ordered Hg0.75Cd0.25Te (P-43m) was studied in HSE06 with spin-orbit coupling, where its HSE06+SOC band gap equals 0.00 eV and its E_inv (HSE06, negative for inverted bands) equals 0.01 eV.
Within HSE06 with spin-orbit coupling, SnTe5 (P2/m) is found to have a HSE06+SOC band gap of 0.00 eV and a HSE06 topologically non-trivial gap of 0.00 eV.
Within HSE06 with spin-orbit coupling, BaFSbZn (P4/nmm) is found to have a HSE06+SOC band gap of 0.00 eV and an E_inv (HSE06, negative for inverted bands) of 0.42 eV.
Pb6Te5 (C2/m) was studied in HSE06 with spin-orbit coupling, where its HSE06+SOC band gap equals 0.00 eV and its E_inv (HSE06, negative for inverted bands) equals -0.32 eV.
ScSe3 (Cmcm) was studied in HSE06 with spin-orbit coupling, where its HSE06+SOC band gap equals 0.00 eV and its HSE06 topologically non-trivial gap equals 0.00 eV.
Sn2Sb2Te4S (P-3m1) was studied in HSE06 with spin-orbit coupling, where its HSE06+SOC band gap equals 0.15 eV and its E_inv (HSE06, negative for inverted bands) equals -0.15 eV.
Within HSE06 with spin-orbit coupling, Bi8Te3 (R-3m) is found to have a HSE06+SOC band gap of 0.00 eV and an E_inv (HSE06, negative for inverted bands) of -0.88 eV.
Within HSE06 with spin-orbit coupling, CI2Sc2 (R-3m) is found to have a HSE06+SOC band gap of 0.41 eV and an E_inv (HSE06, negative for inverted bands) of 1.91 eV.
AsPt (P21/c) was studied in HSE06 with spin-orbit coupling, where its HSE06+SOC band gap equals 0.00 eV and its E_inv (HSE06, negative for inverted bands) equals 0.33 eV.
Ca4Au3Sb (I4/mmm) was studied in HSE06 with spin-orbit coupling, where its HSE06+SOC band gap equals 0.00 eV and its E_inv (HSE06, negative for inverted bands) equals -1.12 eV.
Within HSE06 with spin-orbit coupling, Ga4GeSb2Se (I-42m) is found to have a HSE06+SOC band gap of 0.52 eV and an E_inv (HSE06, negative for inverted bands) of 0.59 eV.
Within HSE06 with spin-orbit coupling, laitakarite (Bi4Se3) is found to have a HSE06+SOC band gap of 0.00 eV and a HSE06 topologically non-trivial gap of 0.00 eV.
Bi3InS6 (R3m) was studied in HSE06 with spin-orbit coupling, where its HSE06+SOC band gap equals 0.81 eV.
TaIBr4 (P-1) was studied in HSE06 with spin-orbit coupling, where its HSE06+SOC band gap equals 2.40 eV, its E_inv (HSE06, negative for inverted bands) equals 2.50 eV and its HSE06 topologically non-trivial gap equals 0.00 eV.
In2SeSn (I-42d) was studied in HSE06 with spin-orbit coupling, where its HSE06+SOC band gap equals 0.17 eV and its E_inv (HSE06, negative for inverted bands) equals 0.17 eV.